Computed values

| crystal | case | theory | remark | nuclear quadrupole interaction constant C_Q(¹¹⁵In) [MHz] |
|---|---|---|---|---|
| amorphous InGaZnO4 (cooled at 3 K/ps) | In atom (bonded to 6 O at 2.13 to 2.42 Å), defect-free, quenched sample 7 | r2SCAN with semicore states | such values missed their lab check, which had only other elements; a learned potential made the glass | 207 |